Computed values

monoclinic Fe6Co4NiPt in No. 12
functional: PET-OMat-S (machine-learned potential)
B0: 170 GPa

monoclinic CuGaSSe in No. 9
functional: GGA-PBEsol
lattice parameter along the a axis: 7.706 angstrom
b lattice parameter: 7.707 angstrom
cell length c: 6.623 angstrom
mass per unit volume: 5.051 g/cm3
average nearest-neighbor distance ⟨dNN⟩: 2.311 angstrom
cell angle beta (conventional cell): 125.2 deg

c-elemental silicon
functional: HSE
calculated largest spacing between adjacent energy levels near the Fermi level: 1.249 eV
calculated highest occupied to lowest unoccupied eigenvalue gap: 1.249 eV
observed: band gap 1.12 eV (adamantine, 300 K)

tetragonal CoAgAl2 in No. 123
functional: PET-OMat-S (machine-learned potential)
B0: 116 GPa

monoclinic Bi3SbTe6 in No. 6, two-dimensional structure, 1L nanosheet
functional: HSE
electron affinity: 4.23 eV

orthorhombic Al4ZrTiO10 in No. 38
functional: GGA-PBEsol
V/N: 10.6 Å³/atom

monoclinic Ag3Cu5O4 in No. 10
functional: HSE
calculated largest spacing between adjacent energy levels near the Fermi level: 1.651 eV
calculated highest occupied to lowest unoccupied eigenvalue gap: 1.651 eV

monoclinic Sc2Zn2InGaO8 in No. 8
functional: GGA-PBEsol
mass per unit volume: 5.249 g/cm3
average nearest-neighbor distance ⟨dNN⟩: 1.994 angstrom
lattice parameter along the a axis: 17.59 angstrom
b lattice parameter: 3.346 angstrom
cell length c: 5.770 angstrom
cell angle beta (conventional cell): 96.63 deg

tetragonal MgRuSn4 in No. 140, iron on the ruthenium site, on 1 of 4 sublattice sites
functional: SevenNet-0 (machine-learned potential)
ΔE_sub: 1.04 eV

rhombohedral ordered GaP0.2As0.8 in No. 160, (11-20) surface plane, slab thickness = 7.9 Å
functional: GGA-PBEsol
surface formation energy: 0.70 J/m^2

monoclinic BaThTe4 in No. 12, (110) surface plane, slab thickness = 5.7 Å
functional: r²SCAN
electron affinity: 3.98 eV

rutile (titanium(IV) oxide), (100) surface plane, slab thickness = 11.5 Å
functional: GGA-PBE
electron affinity: 5.49 eV
observed: TiO2 (rutile, P42/mnm): electron affinity 4 eV

trigonal HfMoCN in No. 156, zirconium on the hafnium site, on 1 of 9 sublattice sites
functional: MACE-MPA-0 (machine-learned potential)
ΔE_sub: 0.22 eV

orthorhombic ZnCu2O3 in No. 59
functional: LDA+U
V/N: 9.3 Å³/atom

Fe3Sn, (0001) thin film, roughly 8 angstroms thick
functional: r²SCAN
calculated VBM–CBM gap: 0.00 eV

orthorhombic SrHg2Si2 in No. 44, aluminum on the silicon site (5-fold site), -1.2% biaxial strain in the (001) plane (indexed on the ordered cell), 12.5% Al doping
functional: GGA-PBE
electronic density of states near the Fermi level (within about 0.4 eV): 0.314 states/eV per atom

In3Al2AsSb4 in R3m
functional: PET-OMat-S (machine-learned potential)
C44: 19.35 GPa
Poisson's ratio (Voigt–Reuss–Hill average): 0.284
Vickers hardness HV from an empirical formula: 3.224 GPa
longitudinal sound velocity vl (polycrystalline): 3.800 km/s
polycrystalline transverse sound velocity: 2.087 km/s
Debye temperature (elastic): 217.0 K

tetragonal Ag2CuIn in No. 119, (100) surface plane, slab thickness = 6.1 Å
functional: GGA-PBEsol
work function: 4.30 eV

SnSi5C4Ge2 in P3m1, Ga substituting for Si (site 4 of 5), 1 in 15
functional: GGA-PBEsol
electronic density of states near the Fermi level (within about 0.4 eV): 0.132 states/eV per atom

tetragonal Cu2Ga2SeS3 in No. 139
functional: GGA-PBEsol
electronic density of states near the Fermi level (within about 0.4 eV): 0.374 states/eV per atom

tetragonal tungstia in No. 129
functional: DFT-LDA
calculated largest spacing between adjacent energy levels near the Fermi level: 0.330 eV
calculated highest occupied to lowest unoccupied eigenvalue gap: 0.330 eV
observed: WO3 (P21/c): band gap 2.8 eV (n-type)

SnSi3 in P3m1, (11-20) surface, 4.0 Å film, hydrogen-capped
functional: r²SCAN
surface formation energy with respect to the bulk and H2 molecules: 0.149 J/m^2

trigonal Au2Cu in No. 164
functional: GGA-PBEsol
electronic density of states near the Fermi level (within about 0.2 eV): 0.281 states/eV per atom
Fermi velocity averaged over the Fermi surface: 11.49 10⁵ m/s

Bi2Sb4Se9, two-dimensional structure
functional: r²SCAN
ΔEf: -0.30 eV/atom